Simulation summary

formula & symmetry & functional & compression modulus [GPa] & observed \\
\hline
Ca$_7$Si$_2$Bi$_2$ & R-3m, no. 166 & DFT-r2SCAN & 35 & - \\
TiLi$_2$O$_2$ & P6$_3$/mmc, no. 194 & DFT-r2SCAN & 138 & - \\
Al$_3$Sb$_4$ & R3m, no. 160 & r²SCAN+rVV10 & 55 & - \\
ZnSeS & P2$_1$3, no. 198 & DFT-r2SCAN & 73 & - \\
iron monoaluminide (FeAl) & P4/mmm, no. 123 & DFT-r2SCAN & 110 & FeAl (Pm-3m): bulk modulus 138 GPa (298 K, isothermal) \\
MgScSb & P4/nmm, no. 129 & DFT-r2SCAN & 57 & - \\
Ni$_2$Co$_3$ & R-3m, no. 166 & DFT-r2SCAN & 218 & - \\
Ga$_2$Y$_4$N & I4/mmm, no. 139 & DFT-r2SCAN & 77 & - \\
Bi$_2$Ba$_3$O$_6$ & I4/mmm, no. 139 & DFT-r2SCAN & 78 & - \\
TiLiO$_2$ & I4$_1$/amd, no. 141 & DFT-r2SCAN & 174 & - \\
Pd$_2$Ba$_2$CsSi$_{15}$ & I-4m2, no. 119 & DFT-r2SCAN & 75 & - \\
AlZn$_2$Ir$_3$ & P-3m1, no. 164 & DFT-PBEsol & 242 & - \\